Relaxed structures from a DFT study of the reaction SiH2Cl* → SiH2* + Cl* (decomposition of an adsorbed fragment; the group's Cl moves to a surface Si atom that is three or more bonds from its site, and its Si atom bonds to a surface Si atom that is two bonds from its site) at the two atoms of one dimer (Si-SiH2Cl and Si-Cl) on otherwise clean Si(001)-2×1, strained by −1.5% in its plane

They can include metastable forms and reference structures, such as a clean host or a free molecule. Learned potentials proposed many of the starting structures, and made any amorphous part.

A slab (Cl2H34Si113), relaxed in r2SCAN+rVV10 with the first 64 atoms held:
149
Lattice="15.1441 0 0 0 15.1441 0 0 0 25" pbc="T T F"
H 1.893 0.771 6
H 5.679 0.771 6
H 9.465 0.771 6
H 13.251 0.771 6
H 1.893 3.015 6
H 5.679 3.015 6
H 9.465 3.015 6
H 13.251 3.015 6
H 1.893 4.557 6
H 5.679 4.557 6
H 9.465 4.557 6
H 13.251 4.557 6
H 1.893 6.801 6
H 5.679 6.801 6
H 9.465 6.801 6
H 13.251 6.801 6
H 1.893 8.343 6
H 5.679 8.343 6
H 9.465 8.343 6
H 13.251 8.343 6
H 1.893 10.587 6
H 5.679 10.587 6
H 9.465 10.587 6
H 13.251 10.587 6
H 1.893 12.129 6
H 5.679 12.129 6
H 9.465 12.129 6
H 13.251 12.129 6
H 1.893 14.373 6
H 5.679 14.373 6
H 9.465 14.373 6
H 13.251 14.373 6
Si 1.893 1.893 6.98
Si 5.679 1.893 6.98
Si 9.465 1.893 6.98
Si 13.251 1.893 6.98
Si 1.893 5.679 6.98
Si 5.679 5.679 6.98
Si 9.465 5.679 6.98
Si 13.251 5.679 6.98
Si 1.893 9.465 6.98
Si 5.679 9.465 6.98
Si 9.465 9.465 6.98
Si 13.251 9.465 6.98
Si 1.893 13.251 6.98
Si 5.679 13.251 6.98
Si 9.465 13.251 6.98
Si 13.251 13.251 6.98
Si 0 1.893 8.354
Si 3.786 1.893 8.354
Si 7.572 1.893 8.354
Si 11.358 1.893 8.354
Si 0 5.679 8.354
Si 3.786 5.679 8.354
Si 7.572 5.679 8.354
Si 11.358 5.679 8.354
Si 0 9.465 8.354
Si 3.786 9.465 8.354
Si 7.572 9.465 8.354
Si 11.358 9.465 8.354
Si 0 13.251 8.354
Si 3.786 13.251 8.354
Si 7.572 13.251 8.354
Si 11.358 13.251 8.354
Si 3.805 -0.001 9.73
Si 7.508 -0.001 9.729
Si 15.078 0 9.727
Si 3.843 3.784 9.723
Si 7.556 3.786 9.727
Si 11.414 3.787 9.732
Si 15.121 3.786 9.726
Si 3.801 7.571 9.724
Si 7.515 7.572 9.721
Si 11.392 7.569 9.717
Si 15.083 7.572 9.726
Si 3.844 11.361 9.721
Si 7.558 11.36 9.725
Si 11.422 11.36 9.727
Si 15.126 11.359 9.726
Si 11.369 15.143 9.732
Si 1.864 -0.001 11.003
Si 1.916 3.786 11.001
Si 9.484 3.791 11.02
Si 1.867 7.573 11.006
Si 9.454 7.566 10.98
Si 1.92 11.358 11.003
Si 9.493 11.362 11.006
Si 9.43 15.136 11.017
Si 13.22 -0.001 11.197
Si 5.704 3.777 11.186
Si 13.277 3.788 11.198
Si 5.654 7.571 11.183
Si 13.23 7.572 11.198
Si 5.703 11.371 11.18
Si 13.282 11.358 11.195
Si 5.653 15.142 11.203
Si 1.893 1.894 12.347
Si 1.889 5.677 12.348
Si 9.494 5.697 12.346
Si 9.521 9.453 12.309
Si 1.894 13.25 12.349
Si 9.464 1.891 12.359
Si 1.897 9.467 12.351
Si 9.461 13.243 12.373
Si 5.68 1.893 12.621
Si 13.251 1.892 12.616
Si 5.657 5.673 12.594
Si 13.248 5.677 12.619
Si 5.658 9.475 12.581
Si 13.253 9.469 12.615
Si 5.685 13.247 12.626
Si 13.25 13.25 12.616
Si 7.657 5.709 13.845
Si 7.686 9.443 13.772
Si 0.098 1.781 13.892
Si 7.668 1.769 13.908
Si 3.687 2.007 13.892
Si 11.263 1.996 13.898
Si 3.684 5.563 13.89
Si 11.249 5.611 13.888
Si 0.095 5.792 13.893
Si 0.099 9.353 13.892
Si 3.694 9.585 13.895
Si 11.256 9.551 13.874
Si 3.69 13.138 13.894
Si 11.267 13.131 13.905
Si 0.098 13.361 13.892
Si 7.668 13.352 13.929
Si 2.799 0 14.633
Si 8.611 3.748 14.644
Si 0.99 3.787 14.632
Si 2.804 7.575 14.626
Si 0.993 11.357 14.634
Si 10.372 15.134 14.642
Si 8.604 11.369 14.685
Si 10.719 7.587 15.038
Si 8.316 7.598 15.066
Si 0.584 -0.001 15.388
Si 3.206 3.785 15.395
Si 10.815 3.801 15.374
Si 0.592 7.573 15.388
Si 10.834 11.335 15.397
Si 3.209 11.361 15.399
Si 8.157 15.14 15.405
Cl 11.43 7.597 16.993
H 5.87 7.648 17.108
Si 7.321 7.962 17.149
Cl 7.485 9.998 17.537
H 7.961 7.25 18.276

A slab (Cl2H34Si113), relaxed in r2SCAN+rVV10 with the first 64 atoms held:
149
Lattice="15.1441 0 0 0 15.1441 0 0 0 25" pbc="T T F"
H 1.893 0.771 6
H 5.679 0.771 6
H 9.465 0.771 6
H 13.251 0.771 6
H 1.893 3.015 6
H 5.679 3.015 6
H 9.465 3.015 6
H 13.251 3.015 6
H 1.893 4.557 6
H 5.679 4.557 6
H 9.465 4.557 6
H 13.251 4.557 6
H 1.893 6.801 6
H 5.679 6.801 6
H 9.465 6.801 6
H 13.251 6.801 6
H 1.893 8.343 6
H 5.679 8.343 6
H 9.465 8.343 6
H 13.251 8.343 6
H 1.893 10.587 6
H 5.679 10.587 6
H 9.465 10.587 6
H 13.251 10.587 6
H 1.893 12.129 6
H 5.679 12.129 6
H 9.465 12.129 6
H 13.251 12.129 6
H 1.893 14.373 6
H 5.679 14.373 6
H 9.465 14.373 6
H 13.251 14.373 6
Si 1.893 1.893 6.98
Si 5.679 1.893 6.98
Si 9.465 1.893 6.98
Si 13.251 1.893 6.98
Si 1.893 5.679 6.98
Si 5.679 5.679 6.98
Si 9.465 5.679 6.98
Si 13.251 5.679 6.98
Si 1.893 9.465 6.98
Si 5.679 9.465 6.98
Si 9.465 9.465 6.98
Si 13.251 9.465 6.98
Si 1.893 13.251 6.98
Si 5.679 13.251 6.98
Si 9.465 13.251 6.98
Si 13.251 13.251 6.98
Si 0 1.893 8.354
Si 3.786 1.893 8.354
Si 7.572 1.893 8.354
Si 11.358 1.893 8.354
Si 0 5.679 8.354
Si 3.786 5.679 8.354
Si 7.572 5.679 8.354
Si 11.358 5.679 8.354
Si 0 9.465 8.354
Si 3.786 9.465 8.354
Si 7.572 9.465 8.354
Si 11.358 9.465 8.354
Si 0 13.251 8.354
Si 3.786 13.251 8.354
Si 7.572 13.251 8.354
Si 11.358 13.251 8.354
Si 3.805 0 9.729
Si 7.508 0 9.727
Si 11.373 0 9.728
Si 15.08 0 9.726
Si 3.845 3.784 9.723
Si 7.556 3.785 9.727
Si 11.417 3.786 9.73
Si 15.124 3.785 9.724
Si 3.801 7.572 9.726
Si 7.513 7.572 9.721
Si 11.388 7.572 9.721
Si 15.082 7.572 9.726
Si 3.845 11.36 9.723
Si 7.556 11.359 9.727
Si 11.418 11.357 9.73
Si 15.125 11.359 9.725
Si 9.434 0 11.007
Si 1.917 3.783 11.001
Si 9.488 3.789 11.014
Si 1.865 7.571 11.005
Si 9.447 7.572 10.986
Si 1.918 11.358 11.001
Si 9.488 11.356 11.014
Si 1.865 15.143 11.002
Si 5.652 0.001 11.2
Si 13.221 0 11.196
Si 5.704 3.777 11.186
Si 13.281 3.787 11.195
Si 5.654 7.572 11.185
Si 13.229 7.572 11.198
Si 5.704 11.368 11.185
Si 13.281 11.357 11.195
Si 1.893 1.891 12.348
Si 1.893 5.673 12.346
Si 9.501 5.694 12.337
Si 1.894 9.467 12.348
Si 9.5 9.452 12.336
Si 1.894 13.25 12.347
Si 9.467 1.892 12.358
Si 9.467 13.252 12.358
Si 5.681 1.894 12.623
Si 13.254 1.893 12.614
Si 5.658 5.673 12.593
Si 13.255 5.676 12.617
Si 5.658 9.472 12.592
Si 13.255 9.469 12.617
Si 5.681 13.251 12.621
Si 13.255 13.25 12.614
Si 7.666 5.708 13.83
Si 7.664 9.437 13.829
Si 0.099 1.78 13.892
Si 7.671 1.773 13.908
Si 3.687 2.009 13.894
Si 11.267 2.003 13.897
Si 3.684 5.566 13.886
Si 11.257 5.605 13.88
Si 0.101 5.791 13.893
Si 0.101 9.35 13.895
Si 11.256 9.543 13.879
Si 3.686 9.582 13.888
Si 3.688 13.139 13.893
Si 11.268 13.143 13.898
Si 0.1 13.359 13.892
Si 7.67 13.373 13.907
Si 2.792 0.002 14.629
Si 10.379 0.001 14.646
Si 0.991 3.786 14.633
Si 8.614 3.752 14.641
Si 2.81 7.574 14.635
Si 0.994 11.354 14.633
Si 8.613 11.393 14.639
Si 10.728 7.575 15.038
Si 8.328 7.573 15.084
Si 8.161 0 15.406
Si 3.207 3.79 15.393
Si 10.819 3.804 15.375
Si 0.592 7.57 15.394
Si 10.818 11.342 15.376
Si 3.211 11.358 15.394
Si 0.579 15.142 15.391
Cl 5.349 7.376 17.043
Cl 11.439 7.577 16.996
Si 7.413 7.558 17.226
H 7.879 6.399 18.022
H 7.676 8.822 17.952

A slab (Cl2H34Si113), relaxed in r2SCAN+rVV10 with the first 64 atoms held:
149
Lattice="15.1441 0 0 0 15.1441 0 0 0 25" pbc="T T F"
H 1.893 0.771 6
H 5.679 0.771 6
H 9.465 0.771 6
H 13.251 0.771 6
H 1.893 3.015 6
H 5.679 3.015 6
H 9.465 3.015 6
H 13.251 3.015 6
H 1.893 4.557 6
H 5.679 4.557 6
H 9.465 4.557 6
H 13.251 4.557 6
H 1.893 6.801 6
H 5.679 6.801 6
H 9.465 6.801 6
H 13.251 6.801 6
H 1.893 8.343 6
H 5.679 8.343 6
H 9.465 8.343 6
H 13.251 8.343 6
H 1.893 10.587 6
H 5.679 10.587 6
H 9.465 10.587 6
H 13.251 10.587 6
H 1.893 12.129 6
H 5.679 12.129 6
H 9.465 12.129 6
H 13.251 12.129 6
H 1.893 14.373 6
H 5.679 14.373 6
H 9.465 14.373 6
H 13.251 14.373 6
Si 1.893 1.893 6.98
Si 5.679 1.893 6.98
Si 9.465 1.893 6.98
Si 13.251 1.893 6.98
Si 1.893 5.679 6.98
Si 5.679 5.679 6.98
Si 9.465 5.679 6.98
Si 13.251 5.679 6.98
Si 1.893 9.465 6.98
Si 5.679 9.465 6.98
Si 9.465 9.465 6.98
Si 13.251 9.465 6.98
Si 1.893 13.251 6.98
Si 5.679 13.251 6.98
Si 9.465 13.251 6.98
Si 13.251 13.251 6.98
Si 0 1.893 8.354
Si 3.786 1.893 8.354
Si 7.572 1.893 8.354
Si 11.358 1.893 8.354
Si 0 5.679 8.354
Si 3.786 5.679 8.354
Si 7.572 5.679 8.354
Si 11.358 5.679 8.354
Si 0 9.465 8.354
Si 3.786 9.465 8.354
Si 7.572 9.465 8.354
Si 11.358 9.465 8.354
Si 0 13.251 8.354
Si 3.786 13.251 8.354
Si 7.572 13.251 8.354
Si 11.358 13.251 8.354
Si 3.823 0 9.733
Si 7.538 0.001 9.737
Si 11.402 0.001 9.718
Si 15.099 0 9.721
Si 3.831 3.785 9.717
Si 7.537 3.786 9.722
Si 11.399 3.784 9.733
Si 15.113 3.784 9.732
Si 3.82 7.573 9.733
Si 7.519 7.572 9.726
Si 11.395 7.573 9.713
Si 15.1 7.572 9.718
Si 3.831 11.358 9.719
Si 7.537 11.357 9.724
Si 11.393 11.358 9.738
Si 15.111 11.36 9.733
Si 1.88 0.001 11.002
Si 9.483 0.002 11.006
Si 1.91 3.786 11.004
Si 9.463 3.786 11.011
Si 1.877 7.572 11.003
Si 9.465 7.576 10.981
Si 1.908 11.359 11.004
Si 9.458 11.351 11.024
Si 5.678 0 11.207
Si 13.248 0 11.187
Si 5.681 3.785 11.177
Si 13.257 3.778 11.201
Si 5.669 7.574 11.21
Si 13.244 7.573 11.174
Si 5.681 11.357 11.181
Si 13.254 11.365 11.203
Si 1.893 1.893 12.349
Si 1.893 5.68 12.349
Si 9.435 5.694 12.323
Si 9.42 9.444 12.348
Si 1.888 9.464 12.35
Si 1.891 13.253 12.348
Si 9.467 1.892 12.361
Si 9.468 13.256 12.358
Si 5.674 1.904 12.611
Si 13.248 1.883 12.623
Si 5.677 5.664 12.608
Si 13.269 5.685 12.596
Si 5.676 9.48 12.618
Si 13.264 9.458 12.6
Si 5.675 13.241 12.612
Si 13.246 13.262 12.623
Si 11.257 5.713 13.831
Si 11.254 9.429 13.842
Si 0.098 1.772 13.894
Si 11.262 1.764 13.914
Si 3.688 2.015 13.893
Si 7.66 2.002 13.893
Si 3.692 5.564 13.889
Si 7.681 5.609 13.855
Si 0.1 5.795 13.893
Si 0.096 9.345 13.896
Si 7.666 9.532 13.893
Si 3.686 9.587 13.889
Si 3.687 13.134 13.891
Si 7.662 13.145 13.89
Si 0.096 13.37 13.891
Si 11.259 13.381 13.912
Si 2.808 0.002 14.629
Si 8.547 0.001 14.643
Si 10.324 3.749 14.636
Si 0.98 3.783 14.631
Si 2.807 7.575 14.627
Si 0.979 11.358 14.628
Si 10.319 11.397 14.639
Si 8.161 7.56 15.069
Si 10.553 7.567 15.091
Si 10.762 0 15.416
Si 3.196 3.793 15.394
Si 8.116 3.809 15.354
Si 0.592 7.569 15.397
Si 8.117 11.35 15.363
Si 3.191 11.359 15.394
Si 0.594 15.142 15.396
Cl 11.32 7.551 17.021
H 5.831 6.962 17.086
Si 7.274 7.293 17.217
H 7.961 6.204 17.948
Cl 7.438 9.013 18.338

A slab (Cl2H34Si113), relaxed in r2SCAN+rVV10 with the first 64 atoms held:
149
Lattice="15.1441 0 0 0 15.1441 0 0 0 25" pbc="T T F"
H 1.893 0.771 6
H 5.679 0.771 6
H 9.465 0.771 6
H 13.251 0.771 6
H 1.893 3.015 6
H 5.679 3.015 6
H 9.465 3.015 6
H 13.251 3.015 6
H 1.893 4.557 6
H 5.679 4.557 6
H 9.465 4.557 6
H 13.251 4.557 6
H 1.893 6.801 6
H 5.679 6.801 6
H 9.465 6.801 6
H 13.251 6.801 6
H 1.893 8.343 6
H 5.679 8.343 6
H 9.465 8.343 6
H 13.251 8.343 6
H 1.893 10.587 6
H 5.679 10.587 6
H 9.465 10.587 6
H 13.251 10.587 6
H 1.893 12.129 6
H 5.679 12.129 6
H 9.465 12.129 6
H 13.251 12.129 6
H 1.893 14.373 6
H 5.679 14.373 6
H 9.465 14.373 6
H 13.251 14.373 6
Si 1.893 1.893 6.98
Si 5.679 1.893 6.98
Si 9.465 1.893 6.98
Si 13.251 1.893 6.98
Si 1.893 5.679 6.98
Si 5.679 5.679 6.98
Si 9.465 5.679 6.98
Si 13.251 5.679 6.98
Si 1.893 9.465 6.98
Si 5.679 9.465 6.98
Si 9.465 9.465 6.98
Si 13.251 9.465 6.98
Si 1.893 13.251 6.98
Si 5.679 13.251 6.98
Si 9.465 13.251 6.98
Si 13.251 13.251 6.98
Si 0 1.893 8.354
Si 3.786 1.893 8.354
Si 7.572 1.893 8.354
Si 11.358 1.893 8.354
Si 0 5.679 8.354
Si 3.786 5.679 8.354
Si 7.572 5.679 8.354
Si 11.358 5.679 8.354
Si 0 9.465 8.354
Si 3.786 9.465 8.354
Si 7.572 9.465 8.354
Si 11.358 9.465 8.354
Si 0 13.251 8.354
Si 3.786 13.251 8.354
Si 7.572 13.251 8.354
Si 11.358 13.251 8.354
Si 3.824 0 9.734
Si 7.538 0 9.738
Si 11.401 0 9.72
Si 15.1 0 9.721
Si 3.831 3.785 9.718
Si 7.536 3.787 9.723
Si 11.396 3.785 9.735
Si 15.112 3.783 9.731
Si 3.821 7.572 9.732
Si 7.52 7.572 9.727
Si 11.395 7.572 9.713
Si 15.101 7.572 9.716
Si 3.83 11.358 9.718
Si 7.536 11.357 9.723
Si 11.396 11.359 9.735
Si 15.112 11.36 9.732
Si 1.88 -0.001 11.003
Si 9.483 -0.001 11.011
Si 1.907 3.784 11.003
Si 9.461 3.789 11.016
Si 1.877 7.571 11
Si 9.465 7.572 10.983
Si 1.908 11.357 11.005
Si 9.46 11.354 11.016
Si 5.679 0.001 11.208
Si 13.248 0 11.186
Si 5.68 3.788 11.181
Si 13.257 3.778 11.201
Si 5.67 7.572 11.21
Si 13.245 7.572 11.172
Si 5.68 11.357 11.18
Si 13.257 11.367 11.201
Si 1.892 1.891 12.349
Si 1.892 5.677 12.344
Si 9.429 5.695 12.336
Si 9.427 9.448 12.337
Si 1.892 9.462 12.347
Si 1.892 13.251 12.348
Si 9.465 1.892 12.362
Si 9.464 13.25 12.363
Si 5.673 1.905 12.613
Si 13.25 1.883 12.621
Si 5.676 5.667 12.615
Si 13.272 5.686 12.595
Si 5.675 9.479 12.614
Si 13.273 9.459 12.595
Si 5.674 13.241 12.612
Si 13.248 13.262 12.622
Si 11.263 5.713 13.833
Si 11.262 9.435 13.831
Si 0.098 1.775 13.893
Si 11.263 1.766 13.911
Si 3.687 2.017 13.894
Si 7.659 2.004 13.896
Si 3.683 5.569 13.882
Si 7.675 5.606 13.874
Si 0.103 5.799 13.892
Si 0.102 9.343 13.894
Si 7.671 9.538 13.877
Si 3.685 9.579 13.885
Si 3.687 13.136 13.891
Si 7.659 13.139 13.897
Si 0.097 13.369 13.892
Si 11.261 13.379 13.913
Si 2.809 0.004 14.63
Si 8.543 -0.001 14.642
Si 10.325 3.749 14.636
Si 0.981 3.786 14.628
Si 2.81 7.574 14.643
Si 0.978 11.357 14.629
Si 10.321 11.396 14.639
Si 8.173 7.571 15.058
Si 10.565 7.575 15.08
Si 0.595 0 15.391
Si 10.759 0.001 15.41
Si 3.194 3.798 15.389
Si 8.12 3.804 15.367
Si 0.583 7.571 15.406
Si 8.116 11.339 15.371
Si 3.191 11.355 15.384
Cl 11.323 7.577 17.019
Cl 5.269 7.287 17.08
Si 7.333 7.529 17.235
H 7.838 6.38 18.02
H 7.57 8.791 17.973

A slab (Cl2H34Si113), relaxed in r2SCAN+rVV10 with the first 64 atoms held:
149
Lattice="15.1441 0 0 0 15.1441 0 0 0 25" pbc="T T F"
H 1.893 0.771 6
H 5.679 0.771 6
H 9.465 0.771 6
H 13.251 0.771 6
H 1.893 3.015 6
H 5.679 3.015 6
H 9.465 3.015 6
H 13.251 3.015 6
H 1.893 4.557 6
H 5.679 4.557 6
H 9.465 4.557 6
H 13.251 4.557 6
H 1.893 6.801 6
H 5.679 6.801 6
H 9.465 6.801 6
H 13.251 6.801 6
H 1.893 8.343 6
H 5.679 8.343 6
H 9.465 8.343 6
H 13.251 8.343 6
H 1.893 10.587 6
H 5.679 10.587 6
H 9.465 10.587 6
H 13.251 10.587 6
H 1.893 12.129 6
H 5.679 12.129 6
H 9.465 12.129 6
H 13.251 12.129 6
H 1.893 14.373 6
H 5.679 14.373 6
H 9.465 14.373 6
H 13.251 14.373 6
Si 1.893 1.893 6.98
Si 5.679 1.893 6.98
Si 9.465 1.893 6.98
Si 13.251 1.893 6.98
Si 1.893 5.679 6.98
Si 5.679 5.679 6.98
Si 9.465 5.679 6.98
Si 13.251 5.679 6.98
Si 1.893 9.465 6.98
Si 5.679 9.465 6.98
Si 9.465 9.465 6.98
Si 13.251 9.465 6.98
Si 1.893 13.251 6.98
Si 5.679 13.251 6.98
Si 9.465 13.251 6.98
Si 13.251 13.251 6.98
Si 0 1.893 8.354
Si 3.786 1.893 8.354
Si 7.572 1.893 8.354
Si 11.358 1.893 8.354
Si 0 5.679 8.354
Si 3.786 5.679 8.354
Si 7.572 5.679 8.354
Si 11.358 5.679 8.354
Si 0 9.465 8.354
Si 3.786 9.465 8.354
Si 7.572 9.465 8.354
Si 11.358 9.465 8.354
Si 0 13.251 8.354
Si 3.786 13.251 8.354
Si 7.572 13.251 8.354
Si 11.358 13.251 8.354
Si 3.824 0 9.734
Si 7.538 -0.001 9.737
Si 11.402 -0.001 9.719
Si 15.1 0 9.721
Si 3.832 3.786 9.719
Si 7.536 3.787 9.724
Si 11.392 3.786 9.738
Si 15.111 3.785 9.733
Si 3.819 7.571 9.733
Si 7.518 7.572 9.725
Si 11.396 7.571 9.712
Si 15.1 7.572 9.717
Si 3.831 11.359 9.717
Si 7.536 11.358 9.722
Si 11.4 11.36 9.732
Si 15.113 11.36 9.732
Si 1.881 0.001 11.003
Si 1.908 3.787 11.004
Si 9.457 3.792 11.023
Si 1.877 7.572 11.004
Si 9.464 7.566 10.977
Si 1.909 11.357 11.005
Si 9.463 11.36 11.009
Si 9.484 15.142 11.009
Si 5.679 0 11.208
Si 13.248 0 11.186
Si 5.681 3.787 11.182
Si 13.254 3.779 11.203
Si 5.668 7.57 11.209
Si 13.245 7.571 11.173
Si 5.68 11.359 11.178
Si 13.257 11.366 11.201
Si 1.893 1.893 12.349
Si 9.418 5.7 12.346
Si 9.435 9.45 12.314
Si 1.892 13.252 12.348
Si 9.468 1.889 12.36
Si 1.888 5.679 12.352
Si 1.891 9.464 12.352
Si 9.466 13.25 12.363
Si 5.675 1.904 12.613
Si 13.248 1.882 12.622
Si 5.676 5.665 12.618
Si 13.264 5.687 12.599
Si 5.677 9.479 12.608
Si 13.27 9.458 12.595
Si 5.675 13.24 12.612
Si 13.248 13.261 12.622
Si 11.253 5.717 13.837
Si 11.254 9.431 13.821
Si 7.685 9.532 13.846
Si 0.097 1.773 13.891
Si 11.263 1.762 13.911
Si 3.687 2.014 13.894
Si 7.663 1.999 13.892
Si 3.686 5.561 13.892
Si 7.665 5.613 13.894
Si 0.095 5.795 13.897
Si 0.097 9.345 13.898
Si 3.691 9.581 13.89
Si 3.688 13.133 13.891
Si 7.659 13.139 13.897
Si 0.097 13.369 13.892
Si 11.263 13.38 13.915
Si 2.809 0.001 14.629
Si 10.323 3.747 14.634
Si 0.979 3.783 14.631
Si 2.806 7.572 14.629
Si 0.978 11.358 14.63
Si 10.325 11.395 14.633
Si 8.546 15.142 14.645
Si 8.159 7.587 15.069
Si 10.555 7.579 15.086
Si 0.595 -0.001 15.393
Si 10.762 0 15.414
Si 3.193 3.789 15.398
Si 8.125 3.796 15.362
Si 0.591 7.569 15.399
Si 8.118 11.327 15.352
Si 3.192 11.356 15.389
Cl 11.357 7.595 17.001
H 5.903 8.626 16.976
Si 7.18 7.893 17.175
Cl 6.714 6.092 18.065
H 8.051 8.656 18.097

A slab (Cl2H36Si113), relaxed in r2SCAN+rVV10 with the first 64 atoms held:
151
Lattice="15.1441 0 0 0 15.1441 0 0 0 25" pbc="T T F"
H 1.893 0.771 6
H 5.679 0.771 6
H 9.465 0.771 6
H 13.251 0.771 6
H 1.893 3.015 6
H 5.679 3.015 6
H 9.465 3.015 6
H 13.251 3.015 6
H 1.893 4.557 6
H 5.679 4.557 6
H 9.465 4.557 6
H 13.251 4.557 6
H 1.893 6.801 6
H 5.679 6.801 6
H 9.465 6.801 6
H 13.251 6.801 6
H 1.893 8.343 6
H 5.679 8.343 6
H 9.465 8.343 6
H 13.251 8.343 6
H 1.893 10.587 6
H 5.679 10.587 6
H 9.465 10.587 6
H 13.251 10.587 6
H 1.893 12.129 6
H 5.679 12.129 6
H 9.465 12.129 6
H 13.251 12.129 6
H 1.893 14.373 6
H 5.679 14.373 6
H 9.465 14.373 6
H 13.251 14.373 6
Si 1.893 1.893 6.98
Si 5.679 1.893 6.98
Si 9.465 1.893 6.98
Si 13.251 1.893 6.98
Si 1.893 5.679 6.98
Si 5.679 5.679 6.98
Si 9.465 5.679 6.98
Si 13.251 5.679 6.98
Si 1.893 9.465 6.98
Si 5.679 9.465 6.98
Si 9.465 9.465 6.98
Si 13.251 9.465 6.98
Si 1.893 13.251 6.98
Si 5.679 13.251 6.98
Si 9.465 13.251 6.98
Si 13.251 13.251 6.98
Si 0 1.893 8.354
Si 3.786 1.893 8.354
Si 7.572 1.893 8.354
Si 11.358 1.893 8.354
Si 0 5.679 8.354
Si 3.786 5.679 8.354
Si 7.572 5.679 8.354
Si 11.358 5.679 8.354
Si 0 9.465 8.354
Si 3.786 9.465 8.354
Si 7.572 9.465 8.354
Si 11.358 9.465 8.354
Si 0 13.251 8.354
Si 3.786 13.251 8.354
Si 7.572 13.251 8.354
Si 11.358 13.251 8.354
Si 15.087 -0.001 9.724
Si 3.829 3.789 9.733
Si 7.532 3.789 9.731
Si 11.368 3.79 9.749
Si 15.106 3.784 9.734
Si 3.828 7.565 9.717
Si 7.529 7.568 9.723
Si 11.415 7.56 9.699
Si 15.115 7.57 9.71
Si 3.821 11.363 9.715
Si 7.535 11.361 9.711
Si 11.419 11.374 9.711
Si 15.124 11.363 9.73
Si 3.817 15.142 9.742
Si 7.531 15.142 9.744
Si 11.374 15.137 9.742
Si 1.867 -0.001 11.007
Si 1.897 3.789 11.017
Si 9.489 7.537 10.957
Si 1.894 7.572 10.989
Si 1.909 11.351 11.022
Si 9.481 11.397 10.96
Si 9.433 3.812 11.06
Si 9.449 15.123 11.058
Si 5.688 3.795 11.204
Si 13.241 3.77 11.196
Si 5.67 7.549 11.191
Si 13.263 7.567 11.157
Si 5.676 11.369 11.159
Si 13.268 11.384 11.187
Si 5.678 15.14 11.222
Si 13.236 15.14 11.198
Si 9.573 9.465 12.186
Si 1.914 5.694 12.34
Si 1.955 9.446 12.349
Si 1.884 1.89 12.359
Si 9.448 1.895 12.381
Si 9.39 5.727 12.41
Si 9.445 13.213 12.409
Si 1.881 13.253 12.36
Si 5.66 9.475 12.542
Si 5.676 1.902 12.628
Si 13.241 1.884 12.632
Si 13.242 5.681 12.581
Si 13.288 9.465 12.552
Si 5.673 13.228 12.629
Si 13.231 13.259 12.641
Si 5.686 5.675 12.654
Si 7.756 9.464 13.562
Si 0.088 5.718 13.844
Si 0.116 9.432 13.832
Si 11.29 9.479 13.77
Si 0.09 1.765 13.91
Si 11.25 1.779 13.919
Si 3.683 2.005 13.899
Si 7.655 2.004 13.927
Si 3.669 5.597 13.877
Si 11.255 5.729 13.861
Si 3.714 9.531 13.895
Si 3.681 13.134 13.898
Si 11.225 13.298 13.918
Si 0.087 13.374 13.913
Si 7.646 5.687 14.009
Si 7.63 13.127 13.975
Si 1.023 3.751 14.642
Si 1.043 11.396 14.637
Si 2.802 15.142 14.643
Si 8.557 0 14.693
Si 10.325 3.767 14.667
Si 3.158 7.56 15.05
Si 10.604 7.646 15.042
Si 0.758 7.576 15.108
Si 8.212 7.755 15.091
Si 8.314 11.137 15.104
Si 10.7 11.324 15.072
Si 3.226 3.803 15.377
Si 8.126 3.811 15.396
Si 3.246 11.337 15.379
Si 0.588 15.142 15.411
Si 10.773 15.12 15.373
H 11.271 11.244 16.448
H 0.206 7.583 16.49
H 6.022 9.525 16.588
Si 7.509 9.469 16.629
Cl 3.869 7.509 17.005
Cl 11.434 7.695 16.953
H 7.958 9.46 18.048
